With r2SCAN+rVV10, we obtain for CuPt₃Pd₃Co₄Fe (space group Pm, no. 6) (remark: doubtful: it includes the strain energy of another functional's geometry) a formation energy referenced to the Pmm2 phases of FeCo₄Pt₆Cu and FeCo₄Pd₆Cu of -9.563 meV atom⁻¹.